Computed values

Q: What does DFT-HSE06 give for monoclinic Rb2ZrCl4Br2 (010) (space group #12) (d_slab = 7.2 Å)?
A: The γ_surf is 0.06 J/m^2.

Q: What does DFT-PBEsol give for the (101) surface of ThCr2Si2-type BaRu2As2 (space group I4/mmm) (3.9 Å film)?
A: The γ_surf is 1.40 J/m^2.

Task: estimate the SCAN result for the (11-20) surface of PbSnTe2 (space group R-3m) (9.0 Å film) (remark: doubtful: it includes the strain energy of another functional's geometry).
Answer: γ_surf 0.25 J/m^2

Q: What does DFT-PBEsol give for the (10-11) surface of SrAg2Te2 (space group P-3m1) (14.2 Å film)?
A: The γ_surf is 0.21 J/m^2.

Task: estimate the MACE-MPA-0 (machine-learned potential) result for tetragonal CoPdP (100) (space group #129) (d_slab = 3.6 Å).
Answer: γ_surf 1.50 J/m^2

Q: What does vdW-DF give for rocksalt strontium sulfide (110) (space group #225) (d_slab = 6.3 Å)?
A: The γ_surf is 1.07 J/m^2.

Task: estimate the PET-OMAD-S (machine-learned potential) result for the (100) surface of HfTa2N (space group P4/nmm) (8.1 Å film).
Answer: γ_surf 2.58 J/m^2

Q: What does DFT-PBEsol give for hexagonal SrHOI (11-20) (space group #186) (d_slab = 6.3 Å)?
A: The γ_surf is 0.34 J/m^2.